At the HSE06-D3(BJ)//r2SCAN+rVV10 with a ωB97M-V cluster correction level, the etch step (*O)3Si(OH) + HF(g) + H2O(g) → (*O)3SiF + H2O(g) + H2O(g) (HF replacing OH, with H2O as the proton's relay) on noncrystalline SiO2 with a mixed termination of Me3SiO (2.1 per nm²) and OH (2.1 per nm²) (Si site with initial Si-O bond lengths of 1.60, 1.61, 1.62 and 1.65 Å, cleavage of the 1.62 Å bond, 1.45 nm² surface cell) (remark: not checked against measurements; one patch of a glass that a learned potential made; one site of one small amorphous model) shows a co-adsorption energy of the two reactant molecules (negative if bound) of -1.07 eV, a reaction energy from separated reactants to separated products of 0.00 eV, a ΔE (separated reactants → adsorbed products) of -1.08 eV and an E_des (both gaseous products together) of 1.07 eV.
At the r2SCAN+rVV10 level, the etch step (*N)2(*NH)SiF + HF(g) + HF(g) → (*N)2SiF2 + *NH2 + HF(g) (HF breaking the Si-N back bond (to *NH), with a second HF as the proton's relay) on NH2/NH-terminated a-Si3N4 (4.3 NH2 nm⁻², 4.3 NH nm⁻²) (reacting Si: initial d(Si-F) = 1.61 Å, d(Si-N) = 1.70, 1.78, 1.82 Å, 1.70 Å bond broken, 1.16 nm² supercell) (remark: not checked against measurements; a proton is already shared or passed in the adsorbed state; one patch of a glass that a learned potential made; one site of one small amorphous model; the surface is metastable, as it has a lower form) shows a co-adsorption energy of the two reactant molecules (negative if bound) of -1.82 eV.